Relaxed structures from a DFT study of interstitial La at the 90° Shockley partial in Si (Fd-3m)

They can include metastable forms and reference structures, such as a clean host or a free molecule. Learned potentials proposed many of the starting structures, and made any amorphous part.

The defect in the dipole's cell (LaSi576, charge +1), relaxed in r2SCAN:
577
Lattice="18.8433 -18.9121 -0.0004 21.0148 18.9121 -0.0003 0 0 15.3992" pbc="T T T"
Si 16.481 -12.979 0.035
Si 23.092 -12.995 0.041
Si 18.692 -12.197 0.033
Si 25.263 -12.162 0.034
Si 11.945 -9.831 0.025
Si 7.475 -6.655 0.047
Si 9.705 -5.788 0.043
Si 35.439 2.763 0.048
Si 30.749 5.855 0.026
Si 32.991 6.688 0.034
Si 26.256 9.055 0.001
Si 28.495 9.859 0.027
Si 15.168 12.177 0.024
Si 21.756 12.21 0.032
Si 17.347 12.997 0.029
Si 23.971 12.996 0.043
Si 21.025 -16.154 0.093
Si 16.619 -15.338 0.063
Si 9.694 -3.373 0.064
Si 5.072 -2.751 0.103
Si 31.772 -2.822 0.087
Si 8.652 2.896 0.126
Si 4.355 3.566 0.096
Si 17.261 15.348 0.067
Si 23.877 15.356 0.084
Si 19.437 16.158 0.082
Si 38 -0.394 0.16
Si 2.498 0.401 0.181
Si 35.761 0.408 0.179
Si 31.385 -0.515 0.284
Si 4.751 -0.395 0.254
Si 9.093 0.618 0.529
Si 11.359 0.629 1.424
Si 28.577 -0.915 1.657
Si 15.731 -0.396 1.691
Si 24.598 0.391 1.717
Si 26.305 -3.702 1.824
Si 13.143 -3.473 1.822
Si 19.88 -3.544 1.831
Si 28.53 -3.165 1.833
Si 15.441 -2.741 1.819
Si 22.111 -2.745 1.825
Si 22.351 -0.391 1.764
Si 17.988 0.396 1.757
Si 18.274 2.745 1.817
Si 24.929 2.73 1.833
Si 11.777 2.91 1.783
Si 20.509 3.55 1.832
Si 27.226 3.483 1.834
Si 13.99 3.598 1.802
Si 14.054 5.936 1.841
Si 21.931 -9.869 1.918
Si 15.314 -9.813 1.924
Si 28.522 -9.797 1.866
Si 24.122 -9.079 1.91
Si 17.542 -9.043 1.915
Si 24.109 -6.75 1.873
Si 30.737 -6.785 1.861
Si 17.557 -6.684 1.874
Si 26.306 -6.015 1.855
Si 32.91 -5.958 1.946
Si 13.084 -5.853 1.876
Si 19.786 -5.901 1.869
La 29.838 1.379 1.933
Si 20.625 5.909 1.868
Si 27.343 5.865 1.888
Si 16.257 6.709 1.864
Si 22.858 6.7 1.879
Si 9.69 6.799 1.86
Si 16.28 9.054 1.901
Si 22.897 9.063 1.916
Si 11.905 9.811 1.864
Si 25.128 9.846 1.928
Si 18.477 9.855 1.912
Si 17.721 -16.147 2.012
Si 19.913 -15.355 2.011
Si 13.144 -12.959 1.971
Si 19.792 -13.003 1.966
Si 15.366 -12.175 1.959
Si 21.986 -12.216 1.961
Si 10.82 -9.023 1.953
Si 10.827 -6.619 1.956
Si 6.319 -5.888 1.978
Si 32.852 -3.619 1.988
Si 6.248 -3.516 2.015
Si 35.007 -2.784 2.003
Si 8.468 -2.651 2.025
Si 5.449 2.766 2.033
Si 32.23 2.822 2.033
Si 34.407 3.603 2.001
Si 7.575 3.66 2.038
Si 7.513 5.991 1.967
Si 29.603 6.635 1.95
Si 29.613 9.04 1.953
Si 18.443 12.208 1.951
Si 25.108 12.217 1.963
Si 20.642 13.001 1.962
Si 20.544 15.356 2.004
Si 22.741 16.149 2.016
Si 1.433 -0.402 2.101
Si 34.731 -0.432 2.13
Si 39.045 0.408 2.091
Si 32.511 0.327 2.227
Si 5.815 0.419 2.204
Si 8.092 -0.313 2.389
Si 12.37 -0.305 3.418
Si 27.662 0.229 3.637
Si 14.66 0.406 3.592
Si 12.022 -2.647 3.739
Si 25.472 -0.463 3.689
Si 19.052 -0.402 3.694
Si 21.3 0.406 3.706
Si 14.993 2.749 3.719
Si 17.213 3.542 3.745
Si 10.777 3.759 3.733
Si 18.638 -9.846 3.848
Si 25.223 -9.835 3.841
Si 20.849 -9.062 3.84
Si 27.421 -9.063 3.798
Si 14.179 -9.041 3.846
Si 14.196 -6.662 3.807
Si 20.859 -6.708 3.803
Si 27.412 -6.746 3.784
Si 29.642 -6.09 3.792
Si 16.449 -5.901 3.796
Si 23.067 -5.92 3.796
Si 29.65 -3.792 3.782
Si 23.136 -3.571 3.764
Si 16.539 -3.539 3.752
Si 18.797 -2.754 3.754
Si 25.347 -2.812 3.751
Si 21.586 2.756 3.757
Si 23.845 3.549 3.765
Si 17.32 5.899 3.784
Si 23.963 5.911 3.801
Si 10.784 6.064 3.772
Si 13.001 6.742 3.771
Si 19.535 6.7 3.797
Si 26.217 6.679 3.815
Si 13.003 9.061 3.79
Si 19.57 9.059 3.833
Si 26.255 9.059 3.849
Si 15.195 9.848 3.827
Si 21.785 9.85 3.845
Si 21.024 -16.156 3.946
Si 16.612 -15.342 3.943
Si 16.476 -12.984 3.895
Si 23.09 -12.998 3.893
Si 18.687 -12.203 3.887
Si 25.261 -12.166 3.888
Si 11.94 -9.836 3.877
Si 7.476 -6.655 3.897
Si 9.706 -5.788 3.893
Si 9.696 -3.373 3.914
Si 31.76 -2.853 3.914
Si 28.176 2.646 3.885
Si 4.354 3.563 3.948
Si 30.732 5.845 3.895
Si 32.978 6.679 3.897
Si 28.495 9.858 3.879
Si 15.162 12.186 3.868
Si 21.756 12.21 3.882
Si 17.342 13 3.881
Si 23.971 12.996 3.893
Si 17.251 15.352 3.932
Si 23.877 15.355 3.934
Si 19.429 16.158 3.936
Si 5.073 -2.751 3.952
Si 37.973 -0.396 4.02
Si 2.498 0.399 4.034
Si 35.431 2.759 3.974
Si 8.654 2.897 3.975
Si 30.797 3.454 3.956
Si 4.752 -0.395 4.105
Si 35.717 0.399 4.071
Si 31.288 -0.564 4.236
Si 9.096 0.619 4.378
Si 29.009 -0.614 5.301
Si 11.361 0.63 5.273
Si 15.729 -0.396 5.544
Si 17.986 0.396 5.614
Si 24.541 0.399 5.642
Si 11.778 2.911 5.632
Si 28.522 -9.804 5.719
Si 30.74 -6.806 5.723
Si 17.548 -6.695 5.728
Si 24.154 -6.702 5.724
Si 13.083 -5.853 5.727
Si 19.777 -5.909 5.724
Si 26.362 -5.937 5.705
Si 19.869 -3.551 5.69
Si 26.414 -3.6 5.673
Si 13.142 -3.473 5.673
Si 28.633 -2.908 5.657
Si 22.097 -2.752 5.69
Si 15.44 -2.741 5.671
Si 22.313 -0.397 5.657
Si 18.272 2.745 5.669
Si 24.901 2.743 5.704
Si 13.99 3.599 5.652
Si 20.507 3.551 5.686
Si 14.054 5.937 5.692
Si 20.624 5.909 5.719
Si 16.257 6.711 5.712
Si 22.858 6.701 5.732
Si 9.691 6.794 5.711
Si 16.278 9.057 5.748
Si 11.908 9.795 5.721
Si 13.109 -13.01 5.828
Si 19.8 -12.994 5.819
Si 15.334 -12.205 5.812
Si 21.996 -12.201 5.812
Si 15.298 -9.836 5.777
Si 21.949 -9.848 5.769
Si 17.528 -9.057 5.767
Si 10.818 -9.022 5.805
Si 24.144 -9.045 5.761
Si 10.827 -6.619 5.807
Si 32.906 -5.961 5.794
Si 6.32 -5.889 5.827
Si 32.838 -3.621 5.844
Si 27.179 3.535 5.794
Si 27.325 5.902 5.751
Si 7.514 5.988 5.818
Si 29.596 6.641 5.818
Si 29.61 9.044 5.807
Si 22.896 9.063 5.766
Si 25.128 9.846 5.779
Si 18.476 9.855 5.761
Si 18.442 12.209 5.801
Si 25.108 12.216 5.812
Si 20.641 13.001 5.812
Si 17.732 -16.143 5.874
Si 19.923 -15.349 5.866
Si 6.25 -3.517 5.864
Si 34.981 -2.759 5.856
Si 8.469 -2.651 5.874
Si 1.428 -0.404 5.95
Si 39.037 0.407 5.941
Si 31.997 2.666 5.885
Si 5.451 2.764 5.882
Si 34.215 3.534 5.862
Si 7.577 3.658 5.888
Si 20.541 15.356 5.855
Si 22.739 16.148 5.865
Si 34.608 -0.412 5.999
Si 32.308 0.311 6.144
Si 5.821 0.419 6.051
Si 8.096 -0.314 6.237
Si 12.368 -0.305 7.269
Si 28.021 0.313 7.308
Si 14.657 0.407 7.444
Si 25.722 -0.405 7.476
Si 27.425 -9.054 7.646
Si 27.422 -6.735 7.632
Si 29.641 -6.057 7.628
Si 16.444 -5.904 7.648
Si 23.091 -5.894 7.644
Si 29.646 -3.752 7.599
Si 16.534 -3.542 7.605
Si 23.186 -3.539 7.608
Si 18.791 -2.755 7.61
Si 25.408 -2.748 7.589
Si 12.021 -2.646 7.589
Si 19.037 -0.402 7.559
Si 21.276 0.409 7.583
Si 28.396 2.65 7.62
Si 14.991 2.75 7.569
Si 21.574 2.758 7.618
Si 17.21 3.544 7.596
Si 23.83 3.552 7.635
Si 10.778 3.757 7.583
Si 17.319 5.901 7.633
Si 10.784 6.062 7.624
Si 13.002 6.738 7.624
Si 19.534 6.701 7.647
Si 13.005 9.056 7.647
Si 16.47 -12.988 7.741
Si 23.095 -12.994 7.742
Si 18.684 -12.202 7.735
Si 25.265 -12.16 7.736
Si 11.933 -9.847 7.728
Si 18.642 -9.843 7.696
Si 25.229 -9.828 7.69
Si 20.856 -9.051 7.688
Si 14.171 -9.047 7.697
Si 7.475 -6.653 7.748
Si 14.192 -6.668 7.657
Si 20.877 -6.694 7.651
Si 9.705 -5.787 7.743
Si 30.726 5.801 7.743
Si 23.959 5.914 7.657
Si 26.212 6.693 7.682
Si 32.958 6.668 7.744
Si 19.569 9.059 7.682
Si 26.251 9.069 7.707
Si 15.196 9.847 7.676
Si 21.785 9.85 7.695
Si 28.493 9.862 7.732
Si 15.163 12.184 7.716
Si 21.756 12.209 7.731
Si 17.341 13.005 7.729
Si 23.971 12.995 7.742
Si 21.034 -16.154 7.795
Si 16.58 -15.347 7.781
Si 9.695 -3.373 7.764
Si 31.772 -2.879 7.799
Si 5.074 -2.752 7.801
Si 35.385 2.757 7.794
Si 8.654 2.896 7.825
Si 30.734 3.387 7.759
Si 4.361 3.567 7.797
Si 17.242 15.357 7.775
Si 23.878 15.354 7.782
Si 19.422 16.16 7.782
Si 4.758 -0.395 7.95
Si 37.952 -0.395 7.86
Si 2.509 0.402 7.874
Si 35.686 0.397 7.904
Si 31.326 -0.599 8.178
Si 9.094 0.618 8.229
Si 29.071 -0.615 9.15
Si 11.358 0.629 9.124
Si 15.721 -0.396 9.399
Si 24.667 0.398 9.432
Si 26.429 -3.587 9.517
Si 13.139 -3.474 9.523
Si 19.888 -3.543 9.534
Si 28.646 -2.898 9.498
Si 15.435 -2.742 9.522
Si 22.124 -2.739 9.529
Si 22.399 -0.39 9.475
Si 17.974 0.398 9.472
Si 18.265 2.747 9.522
Si 24.964 2.743 9.534
Si 11.777 2.91 9.483
Si 27.269 3.48 9.545
Si 13.989 3.597 9.503
Si 20.497 3.554 9.541
Si 14.054 5.934 9.544
Si 15.3 -9.836 9.624
Si 21.953 -9.844 9.617
Si 28.524 -9.798 9.568
Si 17.531 -9.054 9.615
Si 24.148 -9.038 9.609
Si 30.738 -6.783 9.564
Si 17.556 -6.692 9.575
Si 24.163 -6.695 9.572
Si 13.08 -5.854 9.577
Si 19.788 -5.902 9.57
Si 26.368 -5.925 9.551
Si 20.622 5.912 9.571
Si 27.342 5.863 9.587
Si 16.256 6.712 9.562
Si 22.855 6.703 9.585
Si 9.692 6.799 9.56
Si 16.278 9.057 9.598
Si 22.895 9.065 9.618
Si 11.906 9.812 9.566
Si 18.477 9.855 9.61
Si 25.125 9.853 9.634
Si 18.442 12.208 9.647
Si 17.726 -16.141 9.705
Si 19.918 -15.346 9.707
Si 13.106 -13.013 9.67
Si 19.803 -12.992 9.664
Si 15.332 -12.206 9.659
Si 21.998 -12.197 9.659
Si 10.816 -9.023 9.653
Si 10.825 -6.62 9.656
Si 32.916 -5.973 9.651
Si 6.318 -5.886 9.677
Si 32.86 -3.641 9.712
Si 6.249 -3.515 9.714
Si 34.994 -2.758 9.712
Si 8.468 -2.651 9.724
Si 31.976 2.658 9.707
Si 5.455 2.766 9.731
Si 34.199 3.528 9.699
Si 7.58 3.661 9.738
Si 7.516 5.992 9.667
Si 29.6 6.634 9.655
Si 29.612 9.037 9.654
Si 25.106 12.221 9.665
Si 20.641 13.001 9.659
Si 20.541 15.356 9.699
Si 22.739 16.148 9.711
Si 1.439 -0.402 9.784
Si 39.056 0.412 9.762
Si 34.639 -0.409 9.862
Si 5.818 0.419 9.901
Si 32.352 0.318 10.04
Si 8.094 -0.314 10.088
Si 12.362 -0.305 11.12
Si 28.067 0.295 11.174
Si 25.759 -0.402 11.328
Si 14.65 0.407 11.295
Si 29.656 -3.737 11.447
Si 25.419 -2.743 11.434
Si 12.018 -2.646 11.439
Si 19.066 -0.401 11.392
Si 21.323 0.404 11.402
Si 28.419 2.641 11.441
Si 14.988 2.749 11.422
Si 17.206 3.546 11.448
Si 10.778 3.758 11.434
Si 18.647 -9.838 11.543
Si 25.231 -9.824 11.538
Si 14.174 -9.044 11.543
Si 20.86 -9.047 11.536
Si 27.427 -9.047 11.494
Si 14.196 -6.665 11.504
Si 20.883 -6.689 11.498
Si 27.427 -6.726 11.479
Si 29.645 -6.044 11.478
Si 16.448 -5.901 11.493
Si 23.097 -5.888 11.491
Si 16.541 -3.539 11.45
Si 23.196 -3.532 11.455
Si 18.8 -2.752 11.452
Si 21.592 2.756 11.454
Si 23.853 3.543 11.457
Si 17.318 5.903 11.484
Si 23.967 5.907 11.502
Si 10.784 6.063 11.473
Si 13.001 6.743 11.472
Si 19.533 6.703 11.498
Si 26.222 6.678 11.511
Si 13.003 9.063 11.492
Si 19.569 9.061 11.532
Si 15.198 9.843 11.529
Si 21.784 9.852 11.546
Si 21.032 -16.153 11.637
Si 16.593 -15.339 11.619
Si 16.479 -12.982 11.585
Si 23.095 -12.992 11.59
Si 18.691 -12.196 11.582
Si 25.265 -12.157 11.585
Si 11.936 -9.844 11.575
Si 7.474 -6.653 11.596
Si 9.704 -5.788 11.593
Si 9.693 -3.373 11.614
Si 35.404 2.765 11.621
Si 30.751 3.391 11.594
Si 4.36 3.568 11.643
Si 30.733 5.803 11.584
Si 32.964 6.672 11.588
Si 26.255 9.059 11.55
Si 28.493 9.862 11.576
Si 15.169 12.177 11.573
Si 21.755 12.211 11.581
Si 17.347 12.999 11.578
Si 23.97 12.998 11.594
Si 17.254 15.349 11.624
Si 23.877 15.357 11.632
Si 19.431 16.158 11.63
Si 31.788 -2.875 11.653
Si 5.072 -2.75 11.65
Si 38.008 -0.391 11.688
Si 2.499 0.402 11.723
Si 35.778 0.417 11.717
Si 8.653 2.896 11.676
Si 4.751 -0.395 11.8
Si 31.38 -0.591 12.057
Si 9.092 0.618 12.08
Si 29.107 -0.615 13.042
Si 11.355 0.629 12.976
Si 15.729 -0.396 13.24
Si 22.398 -0.394 13.321
Si 17.986 0.397 13.304
Si 24.667 0.383 13.277
Si 11.775 2.91 13.334
Si 27.232 3.494 13.32
Si 28.523 -9.799 13.415
Si 30.738 -6.784 13.412
Si 17.557 -6.688 13.422
Si 24.162 -6.695 13.42
Si 13.083 -5.852 13.424
Si 19.787 -5.901 13.416
Si 26.368 -5.924 13.4
Si 26.428 -3.586 13.367
Si 13.142 -3.472 13.371
Si 19.886 -3.543 13.379
Si 28.644 -2.895 13.35
Si 15.44 -2.741 13.368
Si 22.121 -2.743 13.373
Si 18.273 2.746 13.366
Si 24.943 2.732 13.378
Si 13.987 3.599 13.354
Si 20.509 3.552 13.38
Si 14.053 5.937 13.392
Si 20.625 5.91 13.417
Si 27.343 5.874 13.433
Si 16.256 6.71 13.414
Si 22.86 6.699 13.429
Si 9.691 6.797 13.409
Si 11.905 9.811 13.415
Si 17.737 -16.14 13.545
Si 13.126 -12.997 13.511
Si 19.804 -12.991 13.512
Si 15.347 -12.194 13.504
Si 21.998 -12.197 13.508
Si 15.306 -9.827 13.471
Si 21.953 -9.844 13.465
Si 10.82 -9.021 13.501
Si 17.535 -9.049 13.462
Si 24.148 -9.038 13.457
Si 10.827 -6.618 13.505
Si 32.918 -5.971 13.504
Si 6.318 -5.888 13.527
Si 32.042 2.668 13.509
Si 34.241 3.55 13.532
Si 7.514 5.99 13.515
Si 29.604 6.644 13.489
Si 29.612 9.046 13.5
Si 16.279 9.054 13.451
Si 22.897 9.062 13.466
Si 25.129 9.844 13.479
Si 18.477 9.854 13.462
Si 18.445 12.207 13.498
Si 25.108 12.216 13.513
Si 20.643 13.002 13.511
Si 20.546 15.357 13.549
Si 19.926 -15.346 13.553
Si 32.857 -3.639 13.571
Si 6.247 -3.516 13.564
Si 35.001 -2.765 13.553
Si 8.466 -2.651 13.575
Si 1.437 -0.401 13.643
Si 34.75 -0.404 13.646
Si 39.053 0.412 13.623
Si 5.449 2.765 13.581
Si 7.575 3.659 13.587
Si 22.742 16.15 13.563
Si 5.813 0.419 13.752
Si 32.533 0.353 13.824
Si 8.09 -0.314 13.938
Si 12.368 -0.305 14.968
Si 28.032 0.251 15.02
Si 14.659 0.406 15.141
Si 19.055 -0.401 15.234
Si 25.724 -0.416 15.2
Si 21.303 0.406 15.237
Si 28.346 2.69 15.218
Si 27.425 -9.053 15.341
Si 20.873 -6.695 15.346
Si 27.419 -6.733 15.328
Si 29.642 -6.048 15.326
Si 16.451 -5.899 15.343
Si 23.085 -5.9 15.34
Si 29.657 -3.738 15.289
Si 16.541 -3.538 15.299
Si 23.177 -3.543 15.303
Si 18.799 -2.752 15.299
Si 25.398 -2.763 15.286
Si 12.021 -2.647 15.288
Si 14.993 2.749 15.269
Si 21.589 2.755 15.302
Si 17.212 3.543 15.295
Si 23.851 3.544 15.306
Si 10.776 3.759 15.284
Si 17.32 5.9 15.334
Si 10.782 6.064 15.323
Si 13 6.743 15.322
Si 19.535 6.701 15.346
Si 13.003 9.063 15.341
Si 18.644 -9.839 15.392
Si 25.227 -9.829 15.386
Si 20.856 -9.053 15.385
Si 14.183 -9.036 15.393
Si 14.199 -6.659 15.354
Si 30.844 3.47 15.385
Si 23.965 5.907 15.35
Si 26.222 6.671 15.364
Si 19.57 9.059 15.383
Si 15.198 9.842 15.381
Si 21.785 9.85 15.394
